Simulation summary

r²SCAN+rVV10 gives CsTlSeS2 in Cc a formation energy of -0.64 eV atom⁻¹.
HSE06 predicts that CaSnTe2 in P4/nmm has a calculated E_g (direct) of 0.90 eV.
r²SCAN predicts that FePd3H in Pm-3m has a maximum on-site magnetic moment of 3.67 Bohr magnetons, a saturation magnetisation μ_0M_s of 0.00 T, an absolute value of the spin polarization at E_F of 0.0 % and an energy of the lowest non-ferromagnetic order relative to the ferromagnetic state of -92 meV per magnetic atom.
r²SCAN+rVV10 gives LiAgAs2Te4 in P21/m a net spin moment of 0.00 μB per atom.